InGaZnO4:W (R3m) at a doping concentration of 7.7×10²⁰ cm⁻³ (6.25% of Ga replaced), Ga and Zn separated into different layers, periodic neutral dopants, undoped r2SCAN lattice parameters, site sym. 3m, w/o SOC / LAK on r2SCAN geometries (remark: not checked against measurements; another form is close in energy, and other methods may prefer it) / band-center energy of the second-lowest W d level in the minority-spin conduction band, referenced to the VBM 4.99 eV / onset of the second-lowest minority-spin W-d level in the conduction band above E_VBM 4.77 eV / second-lowest minority-spin W-d level in the conduction band, top edge vs. VBM 5.15 eV / occupation of the second-lowest resonant W d level in the conduction band, spin-minority channel 0.0 % / W-projected weight of the second-lowest minority-spin W d level in the conduction band 64 %